Relaxed structures from a DFT study of Mn substituting for Ru at the Σ9 (221)[1-10] symmetric tilt grain boundary in CsCl-type RuAl

They can include metastable forms and reference structures, such as a clean host or a free molecule. Learned potentials proposed many of the starting structures, and made any amorphous part.

A periodic cell (Al72MnRu71, net moment 3.4 μB), relaxed in r2SCAN with the first 21 atoms held:
144
Lattice="6.328 6.328 0 -6.328 6.328 0 0 0 24.4298" pbc="T T T"
Al 0 2.816 0
Ru -2.109 4.213 0
Ru 2.109 4.213 0
Al -4.219 5.723 0
Al 0 5.723 0
Al 4.219 5.723 0
Al -2.109 9.144 0
Al 2.109 9.144 0
Ru 0 10.541 0
Ru -4.219 7.875 1.265
Ru 0 7.875 1.265
Ru 4.219 7.875 1.265
Al -2.109 6.27 1.67
Al 2.109 6.27 1.67
Al 0 12.598 1.67
Al -2.109 6.27 22.76
Al 2.109 6.27 22.76
Al 0 12.598 22.76
Ru -4.219 7.875 23.165
Ru 0 7.875 23.165
Ru 4.219 7.875 23.165
Ru -4.216 4.905 2.189
Ru 0.001 4.906 2.186
Ru 4.217 4.905 2.189
Al 0.001 9.951 2.644
Al -2.105 3.622 2.655
Al 2.108 3.622 2.656
Ru 0.001 2.116 2.943
Ru -2.111 8.449 2.94
Ru 2.115 8.449 2.94
Al -4.213 7.015 3.686
Al 0.001 7.013 3.674
Al 4.215 7.015 3.686
Ru 0 11.975 4.134
Ru -2.107 5.638 4.163
Ru 2.108 5.638 4.163
Al 0.001 4.175 4.637
Al -2.108 10.528 4.656
Al 2.109 10.528 4.656
Ru -2.114 2.821 5.098
Ru 2.114 2.821 5.098
Ru 0 9.146 5.079
Al 0.001 1.439 5.575
Al -2.107 7.777 5.56
Al 2.108 7.777 5.56
Ru -4.215 6.334 6.107
Ru 0 6.302 6.084
Ru 4.216 6.335 6.107
Al 0.001 11.243 6.558
Al -2.116 4.888 6.665
Al 2.117 4.888 6.665
Ru 0.001 3.515 7.123
Ru -2.074 9.854 7.169
Ru 2.074 9.854 7.17
Al 0 8.391 7.504
Al -2.102 2.134 7.58
Al 2.103 2.133 7.58
Ru 0 0.627 8.089
Ru -2.097 7.043 8.056
Ru 2.098 7.043 8.056
Al -4.146 5.677 8.536
Al 0 5.68 8.539
Al 4.146 5.676 8.536
Mn 0 10.492 9.222
Ru -2.088 4.222 9.254
Ru 2.087 4.222 9.255
Al -0.001 2.704 9.555
Al -2.201 9.015 9.601
Al 2.201 9.015 9.601
Ru -4.245 7.73 10.045
Ru 4.246 7.73 10.045
Ru 0 7.871 10.021
Al -2.119 6.374 10.542
Al 2.119 6.376 10.542
Al 0 0.066 10.608
Ru -4.324 4.768 10.932
Ru 0.004 4.787 10.945
Ru 4.326 4.768 10.932
Al -2.128 3.517 12.065
Al 2.128 3.516 12.077
Ru -0.001 2.141 12.23
Al -4.22 6.925 12.232
Al -0.001 6.931 12.193
Al 4.218 6.924 12.232
Ru -2.113 8.433 12.221
Ru 2.112 8.434 12.222
Al -0.001 9.83 12.417
Ru -4.194 4.782 13.492
Ru -0.002 4.771 13.485
Ru 4.194 4.783 13.491
Al 0 0.049 13.895
Al -2.101 6.388 13.887
Al 2.1 6.387 13.887
Ru -4.216 7.745 14.418
Ru 0 7.745 14.395
Ru 4.216 7.745 14.418
Al 0 2.694 14.875
Al -2.1 9.034 14.869
Al 2.1 9.033 14.87
Ru -2.104 4.204 15.147
Ru 2.103 4.204 15.147
Ru 0.001 10.547 15.185
Al -4.218 5.643 15.902
Al 0 5.642 15.897
Al 4.218 5.643 15.901
Ru 0 0.688 16.392
Ru -2.107 7.017 16.382
Ru 2.107 7.017 16.383
Al -2.11 2.133 16.868
Al 2.11 2.134 16.867
Al 0 8.463 16.858
Ru -0.001 3.511 17.311
Ru -2.11 9.836 17.309
Ru 2.109 9.836 17.31
Al -2.11 4.878 17.769
Al 2.11 4.877 17.769
Al 0 11.207 17.781
Ru -4.217 6.327 18.326
Ru 0 6.327 18.323
Ru 4.217 6.326 18.326
Al 0 1.447 18.883
Al -2.109 7.775 18.879
Al 2.109 7.774 18.879
Ru -2.109 2.816 19.341
Ru 2.109 2.816 19.341
Ru 0 9.141 19.339
Al 0 4.192 19.787
Al -2.109 10.518 19.787
Al 2.109 10.518 19.787
Ru -2.11 5.635 20.267
Ru 2.109 5.635 20.267
Ru 0 11.964 20.269
Al 0 7.01 20.75
Al -4.219 7.01 20.751
Al 4.218 7.01 20.75
Ru 0 2.117 21.495
Ru -2.109 8.444 21.493
Ru 2.109 8.445 21.493
Al -2.11 3.623 21.78
Al 2.109 3.623 21.78
Al 0 9.95 21.778
Ru -4.219 4.905 22.242
Ru 0 4.906 22.242
Ru 4.219 4.905 22.242

A periodic cell (Al72MnRu71, net moment 3.3 μB), relaxed in r2SCAN with the first 21 atoms held:
144
Lattice="6.328 6.328 0 -6.328 6.328 0 0 0 24.4298" pbc="T T T"
Al 0 2.816 0
Ru -2.109 4.213 0
Ru 2.109 4.213 0
Al -4.219 5.723 0
Al 0 5.723 0
Al 4.219 5.723 0
Al -2.109 9.144 0
Al 2.109 9.144 0
Ru 0 10.541 0
Ru -4.219 7.875 1.265
Ru 0 7.875 1.265
Ru 4.219 7.875 1.265
Al -2.109 6.27 1.67
Al 2.109 6.27 1.67
Al 0 12.598 1.67
Al -2.109 6.27 22.76
Al 2.109 6.27 22.76
Al 0 12.598 22.76
Ru -4.219 7.875 23.165
Ru 0 7.875 23.165
Ru 4.219 7.875 23.165
Ru -4.218 4.903 2.185
Ru 0.001 4.904 2.186
Ru 4.219 4.904 2.186
Al -2.106 3.622 2.647
Al -0.001 9.95 2.647
Al 2.111 3.62 2.651
Ru 0.005 2.115 2.938
Ru -2.111 8.442 2.939
Ru 2.111 8.444 2.933
Al -4.218 7.005 3.679
Al 0 7.008 3.678
Al 4.22 7.008 3.678
Ru -2.108 5.633 4.163
Ru 2.11 5.632 4.157
Ru -0.001 11.961 4.163
Al 0.003 4.185 4.641
Al -2.111 10.513 4.641
Al 2.109 10.517 4.633
Ru -2.107 2.814 5.083
Ru 2.109 2.808 5.091
Ru -0.002 9.142 5.083
Al 2.109 7.767 5.538
Al -0.001 1.44 5.558
Al -2.108 7.768 5.558
Ru -4.218 6.321 6.103
Ru 0 6.316 6.099
Ru 4.219 6.317 6.099
Al 2.11 4.862 6.648
Al -2.111 4.876 6.663
Al 0.002 11.204 6.662
Ru -0.002 3.505 7.121
Ru -2.106 9.833 7.121
Ru 2.11 9.828 7.098
Al -2.107 2.117 7.549
Al -0.002 8.444 7.549
Al 2.11 2.129 7.573
Ru 2.109 6.989 8.026
Ru 0.009 0.682 8.051
Ru -2.118 7.01 8.052
Al -4.218 5.608 8.525
Al -0.003 5.64 8.535
Al 4.22 5.64 8.534
Ru -2.148 4.199 9.294
Ru 2.109 4.208 9.255
Ru 0.038 10.528 9.293
Al 2.109 8.992 9.477
Al 0.011 2.708 9.565
Al -2.121 9.035 9.565
Ru -4.219 7.692 10.033
Ru 0.014 7.759 10.008
Ru 4.204 7.758 10.009
Al -0.042 0.082 10.523
Al -2.066 6.408 10.524
Al 2.11 6.361 10.53
Mn -4.219 4.662 11.008
Ru -0.039 4.784 10.956
Ru 4.264 4.783 10.955
Al 2.11 3.517 12.046
Ru 0.002 2.114 12.213
Al 0.004 6.948 12.202
Al 4.214 6.947 12.202
Al -4.219 6.973 12.24
Ru -2.113 8.442 12.213
Ru 2.109 8.491 12.166
Al -2.078 3.512 12.522
Al -0.032 9.838 12.525
Ru -4.219 4.838 13.458
Ru 0.061 4.802 13.481
Ru 4.156 4.802 13.481
Al -0.011 0.05 13.889
Al -2.099 6.378 13.889
Al 2.109 6.434 13.882
Ru -4.219 7.772 14.426
Ru 0.004 7.766 14.393
Ru 4.214 7.766 14.393
Al -0.016 2.722 14.867
Al -2.094 9.05 14.867
Al 2.109 9.081 14.865
Ru 2.109 4.223 15.145
Ru -2.095 4.233 15.213
Ru -0.014 10.561 15.213
Al -4.219 5.651 15.892
Al -0.001 5.66 15.902
Al 4.219 5.66 15.902
Ru 0 0.708 16.385
Ru -2.109 7.036 16.385
Ru 2.109 7.04 16.374
Al -2.11 2.148 16.86
Al 2.109 2.151 16.871
Al 0.001 8.476 16.86
Ru 0.002 3.525 17.316
Ru 2.109 9.85 17.315
Ru -2.112 9.853 17.316
Al -2.11 4.897 17.784
Al 2.109 4.896 17.768
Al 0.001 11.225 17.784
Ru -4.219 6.341 18.323
Ru 0.002 6.34 18.327
Ru 4.216 6.34 18.327
Al 0 1.455 18.88
Al -2.109 7.783 18.88
Al 2.109 7.783 18.875
Ru -2.108 2.823 19.342
Ru 2.109 2.827 19.343
Ru -0.001 9.151 19.342
Al -0.001 4.201 19.788
Al -2.109 10.528 19.788
Al 2.109 10.528 19.787
Ru -2.11 5.643 20.27
Ru 2.109 5.642 20.267
Ru -0.001 11.971 20.271
Al -4.219 7.017 20.749
Al 0 7.016 20.751
Al 4.218 7.016 20.751
Ru -0.001 2.121 21.494
Ru -2.11 8.449 21.494
Ru 2.109 8.448 21.492
Al -2.11 3.625 21.78
Al 2.109 3.626 21.782
Al 0 9.953 21.781
Ru -4.219 4.909 22.242
Ru 0 4.908 22.242
Ru 4.218 4.908 22.242

A periodic cell (Al72MnRu71, net moment 3.6 μB), relaxed in r2SCAN with the first 21 atoms held:
144
Lattice="6.328 6.328 0 -6.328 6.328 0 0 0 24.4298" pbc="T T T"
Al 0 2.816 0
Ru -2.109 4.213 0
Ru 2.109 4.213 0
Al -4.219 5.723 0
Al 0 5.723 0
Al 4.219 5.723 0
Al -2.109 9.144 0
Al 2.109 9.144 0
Ru 0 10.541 0
Ru -4.219 7.875 1.265
Ru 0 7.875 1.265
Ru 4.219 7.875 1.265
Al -2.109 6.27 1.67
Al 2.109 6.27 1.67
Al 0 12.598 1.67
Al -2.109 6.27 22.76
Al 2.109 6.27 22.76
Al 0 12.598 22.76
Ru -4.219 7.875 23.165
Ru 0 7.875 23.165
Ru 4.219 7.875 23.165
Ru -4.218 4.908 2.187
Ru 0.001 4.903 2.185
Ru 4.219 4.909 2.187
Al 0.001 9.958 2.634
Al -2.109 3.624 2.652
Al 2.112 3.624 2.652
Ru 0.002 2.119 2.932
Ru -2.108 8.447 2.934
Ru 2.112 8.447 2.934
Al -4.217 7.012 3.687
Al 0.001 7.007 3.676
Al 4.219 7.013 3.686
Ru -2.108 5.64 4.159
Ru 2.109 5.64 4.159
Ru 0 11.966 4.159
Al 0 4.192 4.641
Al -2.113 10.529 4.642
Al 2.114 10.529 4.642
Ru -2.11 2.82 5.091
Ru 2.11 2.82 5.091
Ru 0 9.153 5.058
Al 0 1.438 5.55
Al -2.108 7.772 5.564
Al 2.108 7.772 5.564
Ru -4.214 6.332 6.113
Ru 0.001 6.33 6.097
Ru 4.215 6.332 6.112
Al -2.102 4.9 6.658
Al 2.103 4.9 6.659
Al 0.001 11.21 6.654
Ru 0.001 3.489 7.106
Ru -2.116 9.847 7.112
Ru 2.117 9.846 7.112
Al 0 8.49 7.475
Al -2.112 2.125 7.574
Al 2.113 2.126 7.573
Ru 0 0.674 8.054
Ru -2.051 7.048 8.114
Ru 2.051 7.048 8.115
Al -4.195 5.64 8.542
Al -0.001 5.599 8.494
Al 4.195 5.64 8.541
Ru -2.073 4.227 9.239
Ru 2.072 4.227 9.24
Ru -0.001 10.446 9.282
Al -2.221 9.091 9.546
Al 2.22 9.092 9.547
Al -0.001 2.696 9.555
Ru -4.229 7.736 10.036
Ru 4.229 7.736 10.036
Mn 0 7.871 9.999
Al 0 0.039 10.542
Al -2.158 6.334 10.581
Al 2.159 6.335 10.582
Ru 0.003 4.797 10.941
Ru -4.268 4.78 10.971
Ru 4.272 4.779 10.97
Al -2.136 3.499 12.087
Al 2.136 3.499 12.091
Ru 0 2.134 12.22
Al -4.229 6.942 12.226
Al -0.001 6.885 12.216
Al 4.228 6.942 12.226
Ru -2.059 8.42 12.171
Ru 2.059 8.419 12.172
Al 0 9.876 12.53
Ru -4.175 4.795 13.489
Ru -0.001 4.751 13.495
Ru 4.176 4.796 13.488
Al 0 0.044 13.899
Al -2.098 6.392 13.892
Al 2.098 6.392 13.892
Ru -4.21 7.753 14.412
Ru 0 7.751 14.392
Ru 4.21 7.753 14.411
Al 0 2.686 14.878
Al -2.093 9.045 14.864
Al 2.093 9.045 14.864
Ru -2.103 4.204 15.152
Ru 2.102 4.204 15.152
Ru 0 10.554 15.207
Al -4.217 5.649 15.905
Al 0 5.647 15.898
Al 4.217 5.649 15.905
Ru 0 0.693 16.39
Ru -2.107 7.024 16.381
Ru 2.108 7.024 16.381
Al -2.111 2.137 16.868
Al 2.11 2.137 16.868
Al 0 8.465 16.858
Ru 0 3.515 17.314
Ru -2.111 9.839 17.311
Ru 2.11 9.84 17.311
Al -2.111 4.883 17.77
Al 2.11 4.883 17.77
Al 0 11.212 17.786
Ru -4.217 6.33 18.329
Ru 0 6.33 18.325
Ru 4.217 6.33 18.328
Al 0 1.448 18.882
Al -2.11 7.777 18.878
Al 2.11 7.776 18.878
Ru -2.108 2.819 19.343
Ru 2.108 2.819 19.343
Ru 0 9.143 19.341
Al 0 4.195 19.788
Al -2.109 10.52 19.787
Al 2.108 10.52 19.787
Ru -2.11 5.637 20.267
Ru 2.109 5.637 20.267
Ru 0 11.966 20.271
Al -4.219 7.012 20.752
Al 0 7.011 20.751
Al 4.218 7.012 20.751
Ru 0 2.119 21.495
Ru -2.109 8.446 21.493
Ru 2.109 8.445 21.493
Al -2.11 3.623 21.781
Al 2.109 3.624 21.781
Al 0 9.95 21.779
Ru -4.218 4.906 22.243
Ru 0 4.906 22.243
Ru 4.218 4.906 22.242

A periodic cell (Al72MnRu71, net moment 4 μB), relaxed in r2SCAN with the first 21 atoms held:
144
Lattice="6.328 6.328 0 -6.328 6.328 0 0 0 24.4298" pbc="T T T"
Al 0 2.816 0
Ru -2.109 4.213 0
Ru 2.109 4.213 0
Al -4.219 5.723 0
Al 0 5.723 0
Al 4.219 5.723 0
Al -2.109 9.144 0
Al 2.109 9.144 0
Ru 0 10.541 0
Ru -4.219 7.875 1.265
Ru 0 7.875 1.265
Ru 4.219 7.875 1.265
Al -2.109 6.27 1.67
Al 2.109 6.27 1.67
Al 0 12.598 1.67
Al -2.109 6.27 22.76
Al 2.109 6.27 22.76
Al 0 12.598 22.76
Ru -4.219 7.875 23.165
Ru 0 7.875 23.165
Ru 4.219 7.875 23.165
Ru -4.218 4.906 2.182
Ru 0 4.905 2.186
Ru 4.22 4.905 2.186
Al -2.108 3.624 2.646
Al 2.11 3.624 2.644
Al 0.001 9.952 2.647
Ru 0.003 2.119 2.934
Ru -2.108 8.447 2.934
Ru 2.111 8.446 2.931
Al -4.218 7.008 3.678
Al 0 7.011 3.678
Al 4.221 7.011 3.677
Ru -2.108 5.638 4.158
Ru 2.11 5.636 4.154
Ru -0.001 11.966 4.157
Al 0 4.194 4.642
Al -2.109 10.522 4.642
Al 2.109 10.526 4.624
Ru -2.108 2.819 5.083
Ru 2.109 2.816 5.079
Ru -0.001 9.147 5.083
Al 0.001 1.447 5.549
Al -2.111 7.775 5.55
Al 2.109 7.775 5.532
Ru -4.218 6.327 6.102
Ru -0.002 6.331 6.102
Ru 4.22 6.331 6.101
Al 2.11 4.875 6.639
Al -2.103 4.888 6.654
Al -0.005 11.216 6.653
Ru -0.001 3.508 7.114
Ru -2.107 9.837 7.114
Ru 2.11 9.849 7.08
Al -2.11 2.137 7.563
Al 2.11 2.121 7.554
Al 0.001 8.466 7.564
Ru 2.109 7.019 8.018
Ru -0.007 0.696 8.05
Ru -2.102 7.024 8.051
Al -4.219 5.64 8.529
Al 0.002 5.652 8.531
Al 4.215 5.652 8.53
Ru 2.109 4.174 9.208
Ru -2.107 4.208 9.256
Ru -0.005 10.537 9.254
Al 2.107 9.067 9.452
Al -0.009 2.701 9.57
Al -2.102 9.029 9.57
Ru -4.219 7.744 10.025
Ru 0.051 7.779 10.065
Ru 4.165 7.779 10.064
Al 2.108 6.329 10.445
Al -0.005 0.049 10.524
Al -2.104 6.377 10.525
Ru 0.037 4.783 10.937
Ru 4.184 4.784 10.935
Ru -4.215 4.739 10.958
Ru -0.005 2.107 12.215
Al 2.11 3.485 12.205
Al -2.011 3.645 12.238
Al -4.219 6.917 12.215
Al -0.079 6.879 12.215
Al 4.298 6.88 12.214
Ru -2.105 8.434 12.215
Mn 2.109 8.508 12.211
Al -0.098 9.972 12.221
Ru -4.221 4.742 13.473
Ru 0.043 4.786 13.495
Ru 4.178 4.785 13.494
Al -0.007 0.051 13.905
Al -2.103 6.378 13.907
Al 2.11 6.336 13.985
Ru -4.219 7.746 14.406
Ru 0.053 7.783 14.364
Ru 4.167 7.784 14.362
Al -0.01 2.704 14.861
Al -2.1 9.031 14.86
Al 2.111 9.071 14.977
Ru -2.105 4.213 15.178
Ru 2.11 4.177 15.219
Ru -0.004 10.54 15.176
Al -4.218 5.643 15.902
Al 0.003 5.655 15.9
Al 4.216 5.654 15.899
Ru -0.007 0.699 16.38
Ru -2.102 7.028 16.381
Ru 2.11 7.023 16.412
Al -2.11 2.141 16.865
Al 2.109 2.124 16.876
Al 0.002 8.469 16.866
Ru -0.002 3.512 17.317
Ru -2.108 9.839 17.317
Ru 2.109 9.852 17.35
Al -2.103 4.89 17.777
Al 2.11 4.877 17.79
Al -0.005 11.218 17.777
Ru -4.219 6.329 18.328
Ru 0 6.333 18.329
Ru 4.22 6.333 18.328
Al 0.001 1.448 18.881
Al -2.11 7.776 18.881
Al 2.11 7.778 18.898
Ru -2.108 2.82 19.346
Ru -0.001 9.148 19.347
Ru 2.109 2.817 19.351
Al 0 4.195 19.789
Al -2.11 10.523 19.788
Al 2.109 10.526 19.806
Ru -2.109 5.639 20.272
Ru 2.109 5.636 20.274
Ru -0.001 11.966 20.272
Al -4.219 7.009 20.752
Al -0.002 7.012 20.753
Al 4.219 7.012 20.752
Ru 0.001 2.119 21.497
Ru -2.11 8.447 21.497
Ru 2.109 8.446 21.499
Al -2.109 3.624 21.783
Al 2.109 3.624 21.785
Al -0.001 9.952 21.783
Ru -4.218 4.906 22.247
Ru 0 4.906 22.244
Ru 4.219 4.906 22.244

A slab (Al72MnRu71, net moment 9.8 μB), relaxed in r2SCAN with the first 21 atoms held:
144
Lattice="6.328 6.328 0 -6.328 6.328 0 0 0 36.23" pbc="T T F"
Al -2.109 6.254 15.664
Al 2.109 6.254 15.664
Al 0 12.582 15.664
Ru -4.219 7.867 16.067
Ru 0 7.867 16.067
Ru 4.219 7.867 16.067
Ru -2.109 4.2 17.331
Ru 2.109 4.2 17.331
Al -4.219 5.71 17.33
Al 0 5.71 17.33
Al 4.219 5.71 17.33
Ru 0 10.528 17.331
Al 0 2.807 17.37
Al -2.109 9.135 17.37
Al 2.109 9.135 17.37
Ru -4.219 7.859 18.601
Ru 0 7.859 18.601
Ru 4.219 7.859 18.601
Al -2.109 6.256 18.995
Al 2.109 6.256 18.995
Al 0 12.584 18.995
Mn -4.22 4.924 6.311
Ru 0 4.962 6.493
Ru 4.218 4.96 6.492
Al -0.021 0.113 6.834
Al -2.09 6.441 6.835
Al 2.11 6.447 6.799
Ru -4.22 7.662 7.221
Ru 0.01 7.711 7.256
Ru 4.208 7.712 7.256
Al 0.007 2.714 7.779
Al -2.119 9.041 7.779
Al 2.109 9.075 7.808
Ru -2.091 4.198 8.024
Ru 2.108 4.223 8.029
Ru -0.02 10.525 8.023
Al -4.219 5.627 8.822
Al -0.002 5.66 8.84
Al 4.219 5.66 8.839
Ru 0.01 0.679 9.278
Ru -2.12 7.006 9.278
Ru 2.109 7.016 9.276
Al -2.104 2.109 9.74
Al 2.109 2.11 9.721
Al -0.006 8.437 9.739
Ru 0.004 3.499 10.208
Ru -2.114 9.827 10.208
Ru 2.109 9.827 10.201
Al -2.11 4.873 10.668
Al 2.109 4.881 10.67
Al 0 11.201 10.668
Ru -4.219 6.322 11.224
Ru 0.001 6.32 11.233
Ru 4.218 6.32 11.233
Al 0 1.435 11.771
Al -2.11 7.763 11.771
Al 2.109 7.766 11.772
Ru -2.107 2.812 12.234
Ru 2.109 2.813 12.224
Ru -0.004 9.14 12.234
Al 0.001 4.181 12.687
Al -2.112 10.509 12.687
Al 2.108 10.509 12.683
Ru -2.111 5.631 13.165
Ru 2.108 5.633 13.168
Ru -0.001 11.959 13.165
Al -4.219 7.009 13.645
Al -0.001 7.01 13.651
Al 4.219 7.01 13.651
Ru 0.005 2.109 14.398
Ru -2.113 8.437 14.397
Ru 2.11 8.438 14.4
Al -2.107 3.612 14.674
Al 2.11 3.613 14.67
Al -0.001 9.94 14.674
Ru -4.218 4.897 15.14
Ru 0 4.896 15.141
Ru 4.219 4.897 15.141
Ru -4.219 4.89 19.518
Ru 0 4.89 19.518
Ru 4.218 4.89 19.518
Al -2.109 3.607 19.982
Al 2.109 3.607 19.982
Al 0 9.935 19.982
Ru 0 2.097 20.279
Ru -2.11 8.425 20.279
Ru 2.109 8.425 20.278
Al -4.219 6.988 21.029
Al -0.001 6.988 21.029
Al 4.218 6.988 21.029
Ru -2.11 5.624 21.489
Ru 2.109 5.624 21.489
Ru -0.001 11.952 21.489
Al 0 4.188 21.975
Al -2.11 10.516 21.975
Al 2.109 10.516 21.975
Ru -2.11 2.798 22.42
Ru 2.109 2.798 22.42
Ru 0 9.126 22.42
Al 0 1.427 22.899
Al -2.11 7.755 22.899
Al 2.109 7.755 22.899
Ru -4.219 6.321 23.477
Ru -0.001 6.321 23.477
Ru 4.218 6.321 23.477
Al -2.109 4.882 23.955
Al 2.109 4.882 23.954
Al 0 11.21 23.955
Ru 0 3.507 24.443
Ru -2.109 9.835 24.443
Ru 2.109 9.835 24.443
Al -2.109 2.123 24.914
Al 2.109 2.122 24.914
Al 0 8.45 24.914
Ru 0 0.68 25.411
Ru -2.109 7.008 25.411
Ru 2.11 7.008 25.411
Al -4.219 5.586 25.973
Al 0 5.586 25.973
Al 4.219 5.586 25.973
Ru -2.11 4.217 26.448
Ru 2.109 4.217 26.447
Ru 0 10.544 26.448
Al 0 2.788 26.903
Al -2.11 9.116 26.903
Al 2.109 9.116 26.903
Ru -4.219 7.711 27.359
Ru 0 7.711 27.359
Ru 4.218 7.711 27.359
Al 0 0 27.902
Al -2.11 6.328 27.901
Al 2.109 6.328 27.901
Ru -4.219 4.895 28.494
Ru -0.001 4.895 28.494
Ru 4.218 4.894 28.494
Al -2.109 3.473 28.87
Al 2.109 3.473 28.87
Al 0 9.801 28.87
Ru 0 2.109 29.372
Ru -2.109 8.437 29.372
Ru 2.109 8.437 29.372
Al -4.219 7.091 29.735
Al -0.001 7.091 29.735
Al 4.218 7.091 29.735

A slab (Al72MnRu71, net moment 10 μB), relaxed in r2SCAN with the first 21 atoms held:
144
Lattice="6.328 6.328 0 -6.328 6.328 0 0 0 36.23" pbc="T T F"
Al -2.109 6.254 15.664
Al 2.109 6.254 15.664
Al 0 12.582 15.664
Ru -4.219 7.867 16.067
Ru 0 7.867 16.067
Ru 4.219 7.867 16.067
Ru -2.109 4.2 17.331
Ru 2.109 4.2 17.331
Al -4.219 5.71 17.33
Al 0 5.71 17.33
Al 4.219 5.71 17.33
Ru 0 10.528 17.331
Al 0 2.807 17.37
Al -2.109 9.135 17.37
Al 2.109 9.135 17.37
Ru -4.219 7.859 18.601
Ru 0 7.859 18.601
Ru 4.219 7.859 18.601
Al -2.109 6.256 18.995
Al 2.109 6.256 18.995
Al 0 12.584 18.995
Ru -4.216 4.921 6.485
Ru 0.004 4.945 6.497
Ru 4.224 4.92 6.485
Al 0.004 0.064 6.781
Al -2.125 6.429 6.79
Al 2.132 6.429 6.791
Ru -4.242 7.702 7.258
Ru 0.004 7.744 7.258
Ru 4.248 7.702 7.257
Al -2.151 9.026 7.74
Al 2.158 9.025 7.74
Al 0.003 2.713 7.778
Ru -2.104 4.208 8.026
Ru 2.109 4.207 8.026
Mn 0.003 10.48 8.049
Al -4.192 5.671 8.816
Al 0.003 5.669 8.828
Al 4.198 5.67 8.815
Ru 0.003 0.652 9.271
Ru -2.108 7.021 9.273
Ru 2.114 7.021 9.273
Al -2.104 2.112 9.732
Al 2.109 2.112 9.733
Al 0.003 8.384 9.764
Ru 0.003 3.5 10.203
Ru -2.078 9.83 10.173
Ru 2.082 9.831 10.172
Al -2.115 4.876 10.663
Al 2.12 4.876 10.663
Al 0.002 11.228 10.751
Ru -4.213 6.321 11.223
Ru 0.003 6.301 11.235
Ru 4.218 6.322 11.222
Al 0.002 1.427 11.767
Al -2.105 7.762 11.769
Al 2.109 7.762 11.769
Ru -2.108 2.812 12.227
Ru 2.111 2.812 12.227
Ru 0.002 9.134 12.235
Al 0.001 4.172 12.689
Al -2.106 10.512 12.677
Al 2.109 10.511 12.677
Ru -2.107 5.629 13.166
Ru 2.109 5.629 13.166
Ru 0.001 11.963 13.19
Al -4.213 7.008 13.644
Al 4.216 7.008 13.643
Al 0.001 7.007 13.652
Ru 0.002 2.107 14.395
Ru -2.112 8.438 14.396
Ru 2.116 8.438 14.396
Al -2.106 3.611 14.671
Al 2.109 3.611 14.671
Al 0.002 9.937 14.676
Ru -4.216 4.894 15.14
Ru 0.001 4.896 15.142
Ru 4.218 4.895 15.139
Ru -4.219 4.89 19.518
Ru 0 4.891 19.519
Ru 4.219 4.89 19.518
Al -2.11 3.608 19.982
Al 2.109 3.608 19.982
Al 0 9.936 19.982
Ru 0 2.097 20.278
Ru -2.109 8.425 20.278
Ru 2.109 8.425 20.278
Al -4.219 6.988 21.029
Al 0 6.988 21.03
Al 4.218 6.988 21.029
Ru -2.11 5.624 21.489
Ru 2.109 5.624 21.489
Ru -0.001 11.952 21.489
Al 0 4.188 21.976
Al -2.11 10.516 21.975
Al 2.109 10.516 21.975
Ru -2.11 2.798 22.42
Ru 2.109 2.798 22.42
Ru 0 9.126 22.42
Al 0 1.427 22.899
Al -2.109 7.755 22.899
Al 2.109 7.755 22.899
Ru -4.219 6.322 23.477
Ru -0.001 6.322 23.477
Ru 4.218 6.322 23.477
Al -2.11 4.882 23.955
Al 2.109 4.882 23.955
Al 0 11.21 23.955
Ru 0 3.507 24.444
Ru -2.109 9.835 24.443
Ru 2.109 9.835 24.443
Al -2.109 2.123 24.914
Al 2.109 2.123 24.914
Al 0 8.451 24.914
Ru 0 0.68 25.411
Ru -2.109 7.008 25.411
Ru 2.11 7.008 25.411
Al -4.219 5.586 25.973
Al 0 5.586 25.973
Al 4.219 5.586 25.973
Ru -2.11 4.217 26.448
Ru 2.109 4.217 26.448
Ru 0 10.545 26.448
Al 0 2.788 26.904
Al -2.11 9.116 26.904
Al 2.109 9.116 26.904
Ru -4.219 7.711 27.359
Ru 0 7.711 27.359
Ru 4.218 7.711 27.359
Al -0.001 0.001 27.902
Al -2.11 6.329 27.902
Al 2.109 6.329 27.902
Ru -4.219 4.895 28.494
Ru -0.001 4.895 28.494
Ru 4.218 4.895 28.494
Al -2.109 3.473 28.871
Al 2.109 3.473 28.871
Al 0 9.801 28.871
Ru 0 2.109 29.372
Ru -2.109 8.437 29.372
Ru 2.109 8.437 29.372
Al -4.219 7.091 29.735
Al -0.001 7.091 29.735
Al 4.218 7.091 29.735
